Simulation summary

At the HSE level, a neutral Sc-on-Ru antisite (Sc_Ru) in Sc3Ru2Ni in P4/mmm, tetragonal (relative to the pure elements, supercell of 24 atoms) (remark: doubtful: it includes the strain energy of another functional's geometry) shows a defect formation energy of 2.38 eV. According to SCAN, a neutral As interstitial in Hf4Sb2AsP in P-3m1 (32-atom cell, from the pure elements) (remark: doubtful: it includes the strain energy of another functional's geometry) has a defect formation energy of 3.02 eV. According to GGA-PBEsol, a neutral Al self-interstitial (Al_i) in Ba3AlN3 in P63/m, hexagonal (relative to the pure elements, supercell of 42 atoms) has a defect formation energy of -0.09 eV. At the vdW-DF2 level, a neutral Sc-on-Al antisite (Sc_Al) (site 2 of 2) in YScAl2N4 in P2/m, monoclinic (relative to the pure elements, supercell of 32 atoms) (remark: doubtful: it includes the strain energy of another functional's geometry) shows a defect formation energy of -0.63 eV. According to LAK, a neutral Se vacancy (V_Se) in Cr2S3Se in P3m1, trigonal (relative to the pure elements, supercell of 24 atoms) (remark: doubtful: it includes the strain energy of another functional's geometry) has a defect formation energy of -0.79 eV. According to GGA-PBEsol, a neutral Y vacancy (V_Y) in YB in R-3m, rhombohedral (28-atom host supercell, B-rich regime) has a defect formation energy of 1.85 eV. According to DFT-LDA, a neutral Se-on-Te antisite (Se_Te) (site 1 of 6) in WMo3Se2Te6 in Cm, monoclinic (relative to the pure elements, supercell of 24 atoms) (remark: doubtful: it includes the strain energy of another functional's geometry) has a defect formation energy of -0.50 eV. According to r2SCAN+rVV10, a neutral F vacancy (V_F) in LiSrCuF6 in P312, trigonal (relative to the pure elements, supercell of 27 atoms) has a defect formation energy of 2.49 eV. According to PET-MAD-S 1.6+D3(BJ) (machine-learned potential), a neutral I-on-Cl antisite (I_Cl) in ZrI2Cl in Amm2, orthorhombic (relative to the pure elements, supercell of 32 atoms) has a defect formation energy of 0.84 eV. According to rMS-RPBEl, neutral N at an interstitial site (N_i) in Zr3Rh2AuAl3 in P-62m, hexagonal (relative to the pure elements, supercell of 27 atoms) (remark: doubtful: it includes the strain energy of another functional's geometry) has a defect formation energy of -0.42 eV. According to WC, a neutral Ge vacancy (site 2 of 2) in YGe2TaO8 in I-4 (24-atom cell, from the pure elements) (remark: doubtful: it includes the strain energy of another functional's geometry) has a defect formation energy of 10.86 eV. According to r2SCAN-L, a neutral Al-on-Sb antisite (Al_Sb) (next to 1 Al and 3 Ga) in Ga5Al3As6Sb2 in Pm, monoclinic (relative to the pure elements, supercell of 32 atoms) (remark: doubtful: it includes the strain energy of another functional's geometry) has a defect formation energy of 1.71 eV. According to BEEF-vdW, a neutral Al self-interstitial (Al_i) in TaNi2Al3 in P4/mmm, tetragonal (relative to the pure elements, supercell of 24 atoms) (remark: doubtful: it includes the strain energy of another functional's geometry) has a defect formation energy of 6.05 eV. According to DFT-LDA, a neutral Rb vacancy (V_Rb) (10-fold site) in RbSO2H in C2/m, monoclinic (relative to the pure elements, supercell of 40 atoms) (remark: doubtful: it includes the strain energy of another functional's geometry) has a defect formation energy of 5.18 eV. According to DFT-LDA, a neutral N self-interstitial (N_i) in rock-salt ScN in Fm-3m, cubic (32-atom host supercell, Sc-rich regime) (remark: doubtful: it includes the strain energy of another functional's geometry) has a defect formation energy of 7.47 eV. According to vdW-DF2, a neutral Pd vacancy (V_Pd) (site 4 of 4) in Hf2Pd9Bi in P4/mmm, tetragonal (relative to the pure elements, supercell of 24 atoms) (remark: doubtful: it includes the strain energy of another functional's geometry) has a defect formation energy of 0.38 eV.